beta-gallium oxide [C2/m], H-Be pair (H$_\text{i}$–Be$_\text{Ga}$), charge +1, spin 1/2, on the Ga site with 4 O at a mean 1.84 Å, about C1 symmetry, nucleus: O with 3 Ga at 1.87 to 1.99 Å, 2.41 Å from the atom with the most spin; HSE06 hybrid DFT; ¹⁷O HFC principal value A$_{ii}$ (lowest in magnitude): -12.1 MHz; intermediate-magnitude principal value of the ¹⁷O hyperfine tensor: -12.2 MHz; oxygen-17 hyperfine interaction tensor eigenvalue farthest from zero: -126 MHz; core-polarization contribution to the ¹⁷O isotropic hyperfine coupling constant: 32.2 MHz
zircon-type ZrSiO$_{4}$, N dopant on an O site, charge +2, spin 1/2, about C1 symmetry, nucleus: O with 1 Si at 1.60 Å and 2 Zr at 2.15 to 2.35 Å, 2.5 Å from the atom with the most spin; HSE06 hybrid DFT (remark: a lower, rearranged state exists); ¹⁷O HFC principal value A$_{ii}$ (lowest in magnitude): 2.23 MHz; intermediate-magnitude principal value of the ¹⁷O hyperfine tensor: 2.57 MHz; oxygen-17 hyperfine interaction tensor eigenvalue farthest from zero: -22.4 MHz; core-polarization contribution to the ¹⁷O isotropic hyperfine coupling constant: 6.75 MHz
HZO [Pc], Ga-Ga pair (Ga$_\text{Hf}$–Ga$_\text{Hf}$), polar orthorhombic phase, Hf and Zr in alternate (001) planes, charge -1, spin 1/2, about C1 symmetry, nucleus: O with 1 Ga at 1.90 Å and 1 Zr at 2.19 Å, with the most spin; HSE06 hybrid DFT (remark: this charge is never the stable one); ¹⁷O HFC principal value A$_{ii}$ (lowest in magnitude): 63.7 MHz; intermediate-magnitude principal value of the ¹⁷O hyperfine tensor: 64.6 MHz; oxygen-17 hyperfine interaction tensor eigenvalue farthest from zero: -267 MHz; core-polarization contribution to the ¹⁷O isotropic hyperfine coupling constant: 95.4 MHz
HfO2 [Pca21], Ti on Hf's site, charge +1, spin 1/2, about C1 symmetry, nucleus: O with 1 Ti at 1.89 Å and 2 Hf at 2.22 to 2.52 Å, 2.29 Å from the atom with the most spin; HSE06 hybrid DFT (remark: a lower, rearranged state exists; the electron may be partly the host's own); ¹⁷O HFC principal value A$_{ii}$ (lowest in magnitude): 14.9 MHz; intermediate-magnitude principal value of the ¹⁷O hyperfine tensor: 16.1 MHz; oxygen-17 hyperfine interaction tensor eigenvalue farthest from zero: -164 MHz; core-polarization contribution to the ¹⁷O isotropic hyperfine coupling constant: 52.6 MHz
baddeleyite (zirconia), Y-F pair (Y$_\text{Zr}$–F$_\text{O}$), charge +1, spin 1/2, on the O site with 3 Zr at a mean 2.09 Å, about C1 symmetry, nucleus: O with 2 Zr at 2.16 to 2.18 Å and 1 Y at 2.40 Å, with the most spin; HSE06 hybrid DFT; ¹⁷O HFC principal value A$_{ii}$ (lowest in magnitude): 74.9 MHz; intermediate-magnitude principal value of the ¹⁷O hyperfine tensor: 75.3 MHz; oxygen-17 hyperfine interaction tensor eigenvalue farthest from zero: -282 MHz; core-polarization contribution to the ¹⁷O isotropic hyperfine coupling constant: 101 MHz
rutile (titanium dioxide), Ru dopant on a Ti site, charge +1, spin 3/2, about D2h symmetry, nucleus: O with 3 Ti at 1.95 to 1.97 Å, 3.55 Å from the atom with the most spin, mean of 4 alike; HSE06 hybrid DFT; ¹⁷O HFC principal value A$_{ii}$ (lowest in magnitude): 0.18 MHz; intermediate-magnitude principal value of the ¹⁷O hyperfine tensor: -0.31 MHz; oxygen-17 hyperfine interaction tensor eigenvalue farthest from zero: -0.77 MHz; core-polarization contribution to the ¹⁷O isotropic hyperfine coupling constant: 0.24 MHz
α-quartz silica, Pb dopant on a Si site, charge -1, spin 1/2, about C1 symmetry, nucleus: O with 2 Si at 1.59 to 1.60 Å, 4.52 Å from the atom with the most spin; HSE06 hybrid DFT; ¹⁷O HFC principal value A$_{ii}$ (lowest in magnitude): -6.98 MHz; intermediate-magnitude principal value of the ¹⁷O hyperfine tensor: -7.13 MHz; oxygen-17 hyperfine interaction tensor eigenvalue farthest from zero: -11.7 MHz; core-polarization contribution to the ¹⁷O isotropic hyperfine coupling constant: 1.01 MHz
theta-alumina [C2/m], H-H pair (H$_\text{i}$–H$_\text{i}$), charge +1, spin 1/2, about C1 symmetry, nucleus: O with 1 H at 1.55 Å and 3 Al at 1.78 to 1.93 Å, 1.55 Å from the atom with the most spin; HSE06 hybrid DFT (remark: this charge is never the stable one); ¹⁷O HFC principal value A$_{ii}$ (lowest in magnitude): -98.6 MHz; intermediate-magnitude principal value of the ¹⁷O hyperfine tensor: -98.9 MHz; oxygen-17 hyperfine interaction tensor eigenvalue farthest from zero: -188 MHz; core-polarization contribution to the ¹⁷O isotropic hyperfine coupling constant: 23.5 MHz
zircon-type hafnium silicate, Co dopant on a Hf site, charge -2, spin 3/2, about Cs symmetry, nucleus: O with 1 Si at 1.61 Å, 1 Co at 2.15 Å and 1 Hf at 2.16 Å, 2.15 Å from the atom with the most spin, mean of 2 alike; HSE06 hybrid DFT; ¹⁷O HFC principal value A$_{ii}$ (lowest in magnitude): -10.7 MHz; intermediate-magnitude principal value of the ¹⁷O hyperfine tensor: -11.1 MHz; oxygen-17 hyperfine interaction tensor eigenvalue farthest from zero: -16.4 MHz; core-polarization contribution to the ¹⁷O isotropic hyperfine coupling constant: 0.75 MHz
cubic yttrium oxide [Ia$\bar{3}$], N-Ge pair (N$_\text{O}$–Ge$_\text{Y}$), charge +1, spin 1/2, on the Y site with 6 O at a mean 2.28 Å, about C1 symmetry, nucleus: O with 3 Y at 2.18 to 2.22 Å, 2.75 Å from the atom with the most spin; HSE06 hybrid DFT; ¹⁷O HFC principal value A$_{ii}$ (lowest in magnitude): -6.29 MHz; intermediate-magnitude principal value of the ¹⁷O hyperfine tensor: -6.38 MHz; oxygen-17 hyperfine interaction tensor eigenvalue farthest from zero: -43.2 MHz; core-polarization contribution to the ¹⁷O isotropic hyperfine coupling constant: 10.4 MHz
IGZO [P2/m], Co dopant on a Ga site, Ga and Zn ordered in rows, charge -1, spin 3/2, about Cs symmetry, nucleus: O with 1 Co at 2.02 Å and 3 In at 2.16 to 2.19 Å, 2.02 Å from the atom with the most spin; HSE06 hybrid DFT; ¹⁷O HFC principal value A$_{ii}$ (lowest in magnitude): -12.5 MHz; intermediate-magnitude principal value of the ¹⁷O hyperfine tensor: -12.7 MHz; oxygen-17 hyperfine interaction tensor eigenvalue farthest from zero: -18.8 MHz; core-polarization contribution to the ¹⁷O isotropic hyperfine coupling constant: 1.65 MHz
wurtzite zinc oxide [P6$_{3}$mc], vacancy-Ag pair (V$_\text{Zn}$–Ag$_\text{Zn}$), charge +1, spin 1, about C1 symmetry, nucleus: O with 3 Zn at 1.92 to 1.93 Å, 3.45 Å from the atom with the most spin; HSE06 hybrid DFT (remark: the ground state is unsure); ¹⁷O HFC principal value A$_{ii}$ (lowest in magnitude): -1.58 MHz; intermediate-magnitude principal value of the ¹⁷O hyperfine tensor: -2.71 MHz; oxygen-17 hyperfine interaction tensor eigenvalue farthest from zero: -13.9 MHz; core-polarization contribution to the ¹⁷O isotropic hyperfine coupling constant: 4.38 MHz
hexagonal germanium dioxide, Y-N pair (Y$_\text{Ge}$–N$_\text{O}$), charge 0, spin 1, about C1 symmetry, nucleus: O with 1 Ge at 1.70 Å and 1 Y at 2.08 Å, 2.91 Å from the atom with the most spin; HSE06 hybrid DFT; ¹⁷O HFC principal value A$_{ii}$ (lowest in magnitude): -2.16 MHz; intermediate-magnitude principal value of the ¹⁷O hyperfine tensor: -2.17 MHz; oxygen-17 hyperfine interaction tensor eigenvalue farthest from zero: -8.11 MHz; core-polarization contribution to the ¹⁷O isotropic hyperfine coupling constant: 1.48 MHz
hexagonal La2O3 [P-3m1], Fe on La's site, charge +3, spin 2, about C1 symmetry, nucleus: O with 1 Fe at 1.73 Å and 3 La at 2.65 to 2.79 Å, 1.73 Å from the atom with the most spin; HSE06 hybrid DFT (remark: this charge is never the stable one; a lower, rearranged state exists); ¹⁷O HFC principal value A$_{ii}$ (lowest in magnitude): -2.42 MHz; intermediate-magnitude principal value of the ¹⁷O hyperfine tensor: -8.07 MHz; oxygen-17 hyperfine interaction tensor eigenvalue farthest from zero: -20.8 MHz; core-polarization contribution to the ¹⁷O isotropic hyperfine coupling constant: 5.40 MHz
MgO [Fm-3m], Na on Mg's site next to Ti on Mg's site, charge 0, spin 1/2, about Cs symmetry, nucleus: O with 1 Ti at 2.07 Å and 5 Mg at 2.12 to 2.18 Å, 2.07 Å from the atom with the most spin; HSE06 hybrid DFT; ¹⁷O HFC principal value A$_{ii}$ (lowest in magnitude): 1.00 MHz; intermediate-magnitude principal value of the ¹⁷O hyperfine tensor: 1.55 MHz; oxygen-17 hyperfine interaction tensor eigenvalue farthest from zero: 2.39 MHz; core-polarization contribution to the ¹⁷O isotropic hyperfine coupling constant: -0.91 MHz
zinc blende indium phosphide, S-O pair (S$_\text{P}$–O$_\text{P}$), charge +1, spin 1/2, about Cs symmetry, nucleus: O with 4 In at 2.30 to 2.31 Å, part of the defect, 2.31 Å from the atom with the most spin; HSE06 hybrid DFT (remark: this charge is never the stable one); ¹⁷O HFC principal value A$_{ii}$ (lowest in magnitude): -336 MHz; intermediate-magnitude principal value of the ¹⁷O hyperfine tensor: -336 MHz; oxygen-17 hyperfine interaction tensor eigenvalue farthest from zero: -340 MHz; core-polarization contribution to the ¹⁷O isotropic hyperfine coupling constant: -11.0 MHz
bixbyite indium oxide [Ia$\bar{3}$], Br dopant on an O site, charge +2, spin 1/2, about C1 symmetry, nucleus: O with 4 In at 2.27 to 2.54 Å and 1 Br at 2.36 Å, with the most spin; HSE06 hybrid DFT; ¹⁷O HFC principal value A$_{ii}$ (lowest in magnitude): 33.0 MHz; intermediate-magnitude principal value of the ¹⁷O hyperfine tensor: 33.1 MHz; oxygen-17 hyperfine interaction tensor eigenvalue farthest from zero: -266 MHz; core-polarization contribution to the ¹⁷O isotropic hyperfine coupling constant: 87.8 MHz